Calculated properties

With scalar-relativistic PBE0, we obtain for an isolated Zn⁰–Rh⁰ atom pair (lowest state found, E(AB) − E(A) − E(B)) (remark: not checked against measurements) an interaction energy (2.2 Å apart) of -0.846 eV.

Calculations on the etch step (*Si)CF3 → *SiF + CF2(g) (CF2 leaving; once the site has reacted with 2 F2; C in place of the reacting Si atom) on (2×1)-reconstructed Si(100) surface with each dimer atom capped by a single F (1.18 nm² slab model) with r²SCAN+rVV10 (remark: not checked against measurements; may include the relief of strain in an etched pit; other bonds change too) yield a reaction energy (to the adsorbed products, before desorption) of 0.99 eV.

With DD-r²SCAN, we obtain for a Mn atom occupying a Zr lattice site in monoclinic zirconium dioxide (most stable geometry for each charge state) (remark: not checked against measurements) a transition level above valence band (0/-1) of 2.26 eV, a pressure coefficient of the transition level's height above the valence band (0/-1) of 35 meV/GPa and a pressure coefficient of the transition level's depth below the conduction band (0/-1) of -33 meV/GPa.

Calculations on SiH<sub>2</sub>F on Si-terminated tetragonal MoSi<sub>2</sub>(112) with rev-vdW-DF2 yield a shortest bond from adsorbate Si to surface Si of 2.34 Å, a F-Si bond length within the adsorbate of 1.62 Å and a Si-H bond length within the adsorbate of 1.50 Å.

With one-shot HSE06 on r²SCAN+rVV10 orbitals and geometries, we obtain for an unsupported 5-cation-layer HfO<sub>2</sub> (101) slab cleaved from the monoclinic P21/c phase (before adsorption) (remark: not checked against measurements) a surface energy (mean of both faces) of 1.7 J/m² and an energy relative to the bulk monoclinic (P21/c) phase of 850.5 meV per cation.

Calculations on MoCl<sub>5</sub>_ads + SiH<sub>3</sub>_ads → MoCl<sub>4</sub>_ads + SiH<sub>3</sub>Cl_ads over Mo(110) with rev-vdW-DF2 (remark: this method missed its lab check; only an estimate, as no saddle converged; further bonds break past the saddle) yield an activation barrier from the separately adsorbed reactants of 0.60 eV.

With PBE0-D3(BJ)//ωB97X-D3(BJ), we obtain for the MoCl<sub>2</sub>⁻ + Br dissociation channel of electron attachment to an isolated MoCl<sub>2</sub>Br molecule (remark: not checked against measurements) a thermochemical threshold energy at 0 K of 0.97 eV.

With ωB97M-V/SMD//B3LYP-D4, we obtain for Si–N bond cleavage in Si(OH)<sub>3</sub>-NHSiH<sub>3</sub> (a silicon nitride cluster model) by OH⁻ with N(CH<sub>3</sub>)<sub>4</sub>⁺ in aqueous solution (3 additional explicit water molecules, 1 M preassociated etchant, associative pathway) (remark: this method missed its lab check; ωB97M-V's Si-N barriers are far below those from measured etch rates) a Gibbs energy barrier at 25 °C (largest rise from the reactants or any minimum reached first) of 59.2 kJ/mol and a log10 of the Eyring rate per bond in s⁻¹ (25 °C, 1 mol/L of preassociated etchant) of 2.4.

Calculations on the gas-phase dissociation SiH2(thf)⁺ → SiH(thf) + H⁺ (thf: tetrahydrofuran) with ωB97M-V//ωB97X-D3(BJ) (remark: not checked against measurements) yield a dissociation energy at 0 K of 10.16 eV.

Calculations on the gas-phase electron-impact dissociative ionization PFBr + e⁻ → Br⁺ + PF + 2e⁻ with B2GP-PLYP-D3(BJ)//ωB97X-D3(BJ) (remark: not checked against measurements) yield a thermochemical threshold energy at 0 K of 14.45 eV.

With optB88-vdW//rev-vdW-DF2, we obtain for the surface reaction CHCCHCHCCHO_ads → CHCCHCHC_ads + HCO_ads over W(110) (remark: the same calculation in rev-vdW-DF2 missed its lab check) an activation barrier from the adsorbed reactant of 0.83 eV.

Calculations on zinc-blende SiC (3C, F-43m) with 3.7% P substitution on the Si sublattice (1.8×10²¹ dopants/cm³) (periodic arrangement of neutral dopant atoms, cell size and shape as in the undoped r2SCAN bulk) with DFT-r2SCAN (remark: not checked against measurements) yield a mean linear lattice strain if the cell were freed of -0.160 %, a linear lattice strain per dopant density of -0.89 Å³ and a calculated change in the band gap from the dopants' lattice strain alone of -0.003 eV.